Computed values

compound; system; method; remark; quadrupole coupling C_Q of ¹⁷O [MHz]
amorphous In-Ga-Zn oxide (In:Ga:Zn = 3:1:2); "O atom (bonded to 2 In and 2 Zn; 2.77 Å from the defect) at an O vacancy holding two H (charge 0; as two H on metals; the missing O was bonded to 4 In; nearest metals In at 1.9 Å, In at 2.2 Å, In at 2.4 Å, In at 2.4 Å and Ga at 3.4 Å)"; LAK on r2SCAN geometries; "such values missed their lab check; a learned potential made the glass"; -1.72